Calculated properties

Mo<sub>2</sub>S<sub>7</sub>SeV<sub>2</sub> (P1) by r²SCAN+D3(BJ) → a-axis lattice constant 3.183 Å, b-axis length 5.528 Å, lattice constant c 12.51 Å
MgTaGe, (001) film, about 14 Å thick (on the ordered crystal's own axes) by PBEsol → a-axis lattice constant 3.966 Å, nearest-neighbor distance averaged over all atoms 2.756 Å, thickness t measured between outermost atomic centres 11.64 Å
Fr<sub>2</sub>PdSe<sub>2</sub> (Immm), selenium-site arsenic, 1/14 substitution by HSE06 → a-axis lattice constant 3.905 Å, b-axis length 7.987 Å, lattice constant c 10.98 Å, ⟨d⟩ from the doped site to its 2 NNs 2.433 Å, volume change per atom 0.352 %
NaBeP (P63/mmc) by HSE06 → a-axis lattice constant 3.669 Å, lattice constant c 8.786 Å, crystal density 2.042 g/cm3, nearest-neighbor distance averaged over all atoms 2.430 Å, separation of the closest pair of atoms 2.119 Å
Cd<sub>5</sub>O<sub>6</sub>Zn (C2/m), cadmium-site bismuth (site 2 of 3), doped with 20% bismuth by r2SCAN → a-axis lattice constant 5.833 Å, b-axis length 10.15 Å, lattice constant c 5.764 Å, ⟨d⟩ from the doped site to its 6 NNs 2.444 Å, volume change per atom 7.621 %
Sc<sub>5</sub>Si<sub>3</sub> (P6<sub>3</sub>/mcm), scandium-site bismuth (8-fold site), doped with 3.33% bismuth by r2SCAN → a-axis lattice constant 7.931 Å, lattice constant c 5.813 Å, ⟨d⟩ from the doped site to its 8 NNs 2.947 Å, volume change per atom 0.758 %
Nb6WIr (Amm2), Sn substituting for Nb (site 2 of 4), 4.17% Sn by r2SCAN → a-axis lattice constant 4.573 Å, b-axis length 6.537 Å, lattice constant c 9.194 Å, ⟨d⟩ from the doped site to its 8 NNs 2.865 Å, volume change per atom 0.732 %
Al<sub>3</sub>Ba<sub>2</sub> (P-1) by r2SCAN → a-axis lattice constant 6.915 Å, b-axis length 6.915 Å, lattice constant c 7.827 Å
Al<sub>5</sub>Mo<sub>2</sub>Ru (P4/mmm) by PBEsol → a-axis lattice constant 3.790 Å, lattice constant c 8.172 Å
As<sub>3</sub>BIn<sub>2</sub> (P3m1), indium-site iron (site 4 of 4), 1/16 substitution by r2SCAN → a-axis lattice constant 3.990 Å, lattice constant c 20.09 Å, ⟨d⟩ from the doped site to its 4 NNs 2.358 Å, volume change per atom -1.879 %
Ti4Fe3Pd (P4/mmm) by r2SCAN (remark: doubtful) → a-axis lattice constant 4.289 Å, lattice constant c 6.099 Å
wadsleyite (Mg<sub>2</sub>O<sub>4</sub>Si) (Imma), silicon-site cadmium, 1/8 substitution by HSE06 → a-axis lattice constant 5.768 Å, b-axis length 11.58 Å, lattice constant c 8.329 Å, ⟨d⟩ from the doped site to its 4 NNs 2.121 Å, volume change per atom 3.371 %